First-principles data

formula & case & theory & remark & piezoelectric coefficient e33 [C m⁻²] & piezoelectric coefficient e31 [C m⁻²] & piezoelectric coefficient e15 [C m⁻²] & substrate-clamped piezoelectric coefficient (e31,f) [C m⁻²] \\
\hline
w-AlN:(Zn,O) with Zn substituting 2.08% of cations and O substituting 2.08% of anions & stress-free, Al47ZnN47O SQS supercell, one configuration, monodomain & r2SCAN+rVV10 & not checked against measurements & 1.50 & -0.58 & -0.32 & -1.01 \\